First-principles data

Calculations on CdF6Si (R-3, No. 148) with PET-MAD-S 1.6 (machine-learned potential) yield a bulk modulus of 27 GPa.
Calculations on Zn2MnPN4 (Amm2) with DFT-PBEsol yield a bulk modulus of 191 GPa.
With DFT-PBEsol, we obtain for Cu2IrMo2Pt3 (Pmm2, No. 25) a bulk modulus of 272 GPa.
With rVV10, we obtain for HfSeTe3V (Pm, No. 6) (keeping the HfNbSeTe3 lattice) a bulk modulus of 28 GPa.
Calculations on dihafnium silicide (Pnma, No. 62) with DFT-PBEsol yield a bulk modulus of 141 GPa.
With PET-OMat-S (machine-learned potential), we obtain for AlCoIr6 (P4/mmm, No. 123) a bulk modulus of 279 GPa.
Calculations on PbSiY2 (Amm2, No. 38) with MACE-MPA-0 (machine-learned potential) yield a bulk modulus of 66 GPa.
Calculations on Mn2SiGe (P21) with PET-OMat-S (machine-learned potential) yield a bulk modulus of 110 GPa.
With MACE-MPA-0 (machine-learned potential), we obtain for aluminum sulfide (I4_1md, No. 109) a bulk modulus of 32 GPa.
Calculations on Al3B2NP4 (R3m, No. 160) with PET-MAD-S 1.6 (machine-learned potential) yield a bulk modulus of 118 GPa.
With PET-MAD-S 1.6 (machine-learned potential), we obtain for Be2S4Se3Zn5 (R3m, No. 160) a bulk modulus of 73 GPa.
Calculations on B4Cr2Ta (Immm, No. 71) with MACE-MPA-0 (machine-learned potential) yield a bulk modulus of 289 GPa.
Calculations on AgHg2MgTe4 (Ama2, No. 40) with PET-MAD-S 1.6 (machine-learned potential) yield a bulk modulus of 39 GPa.
Calculations on ZrTiSi2Se2 (P4mm) with DFT-PBEsol yield a bulk modulus of 120 GPa.
Calculations on digallium pentatelluride (Cmc2_1, No. 36) with PET-MAD-S 1.6+D3(BJ) (machine-learned potential) yield a bulk modulus of 20 GPa.
With DFT-r2SCAN, we obtain for HfRh4SiZn2 (P4/mmm, No. 123) a bulk modulus of 215 GPa.